Calculated properties

ZrTiCo2Si4 (#6), biaxial ε∥ = +2%, (100) plane / PBEsol / average volume per atom 14 Å³ per atom
NbWS4 (Cm) / PBE+D3(BJ) / average volume per atom 18 Å³ per atom